* GaP, Ga(i), charge 0, spin 1/2, about Cs symmetry, nucleus: P with 4 Ga at 2.30 to 2.38 Å, 2.3 Å from the atom with the most spin: HSE06 hybrid DFT (remark: this charge is never the stable one; the state is in doubt) site spin magnetisation (Voronoi-cell integration) 0.063 electrons, s-orbital spin population in the atom's PAW sphere 0.007 electrons, p contribution to the site's PAW-sphere spin magnetisation 0.025 electrons, d contribution to the site's PAW-sphere spin magnetisation 0.004 electrons
* amorphous Ga-Zn oxide (Ga:Zn = 2:1), O atom (neighbours Ga at 1.87 Å (which has 3 O), Ga at 1.87 Å (4 O), Ga at 1.93 Å (4 O); 3.18 Å from the defect) at an O vacancy (charge +1; the missing O was bonded to 2 Ga and 1 Zn; nearest metals Zn at 1.9 Å, Ga at 1.9 Å, Ga at 2.5 Å, Ga at 3.1 Å and Ga at 3.2 Å): HSE06 on r²SCAN geometries (remark: a learned potential made the glass; this form is never the stable one in HSE06) s-orbital spin population in the atom's PAW sphere 0.008 electrons, p spin population ρp inside the atom's PAW sphere 0.046 electrons